Ta4Co3 in P6/mmm by r²SCAN -> absorption of a small sphere in water (400 to 700 nm) 9.6 μm²/μm³, absorption of a small sphere in water (700 to 1350 nm) 3.4 μm²/μm³
MnInCrO$_4$ in Imma, no. 74 by r2SCAN+U -> distance to the next valence band of its spin 0.04 eV
double perovskite Nd$_2$MgIrO$_6$ by r²SCAN -> electron density of states mass 9.2 m_e, effective density of conduction states at 300 K 7e+20 per cm³, distance to the next conduction band of its spin 0.00 eV, hole mass 5.5 m_e, hole density of states mass 11 m_e, effective density of valence states at 300 K 9.1e+20 per cm³
ordered Cs$_{0.5}$K$_{0.5}$YbP in P4mm, no. 99 by HSE -> theoretical band gap 1.44 eV
Ag$_4$Zn in I4/m, no. 87 by r²SCAN -> plasma frequency 9.09 eV, rms Fermi velocity 14.2 ×10⁵ m/s, resistivity times mean free path 8.58 ×10⁻¹⁶ Ω m², lowest plasma frequency 9.04 eV, highest plasma frequency 9.11 eV, resistivity times mean free path along best axis 8.58 ×10⁻¹⁶ Ω m²
ordered Rb$_{0.5}$K$_{1.5}$SO$_4$ in P$\bar{3}$m1, no. 164 by r²SCAN -> electrons per atom (filled shells, Rb 4p) 6.0, band centre from the valence band top (filled shells, Rb 4p) -8.81 eV, electrons per atom (filled shells, K 3p) 6.0, band centre from the valence band top (filled shells, K 3p) -11.57 eV, electrons per atom (filled shells, S 3p) 1.2, band centre from the valence band top (filled shells, S 3p) -5.62 eV
CrMnCo$_2$ in P4/mmm, no. 123 by r²SCAN -> plasma frequency 3.53 eV, rms Fermi velocity 2.42 ×10⁵ m/s, resistivity times mean free path 11.1 ×10⁻¹⁶ Ω m², lowest plasma frequency 3.48 eV, highest plasma frequency 3.56 eV, resistivity times mean free path along best axis 10.7 ×10⁻¹⁶ Ω m²
BaNi9P5 in P63/mmc by r²SCAN -> absorption of a small sphere in water (400 to 700 nm) 18 μm²/μm³, absorption of a small sphere in water (700 to 1350 nm) 5.7 μm²/μm³